DFT results

## U2O2Te (I4/mmm, tetragonal), (101) face, t_film = 3.7 Å
DFT-r2SCAN results
CBM depth below vacuum: 2.15 eV

## Zr2NbSi2 (P4/mbm, tetragonal), (101) face, t_film = 11.4 Å
DFT-PBEsol results
surface energy per unit area: 2.60 J m⁻²

## CuGe3As4 (Pmn2_1, orthorhombic), (010) face, t_film = 13.3 Å
r2SCAN+D3(BJ)-ATM results
vacuum work function: 4.98 eV

## Sc3In7 (P-1, triclinic), point defect Zr_Sc (next to 10 In and 2 Sc), 1 of 9 replaced
DFT-r2SCAN results
average DOS within approximately ±0.4 eV of the Fermi level: 0.470 states/eV per atom